DFT results

Calculations on a neutral vacant magnesium site (Va$_\text{Mg}$) (site 2 of 2) in Mg$_2$CdZnO$_4$ [P4/mmm, #123] (32-site supercell) with LDA yield a largest spin moment on one atom of 0.000 μB.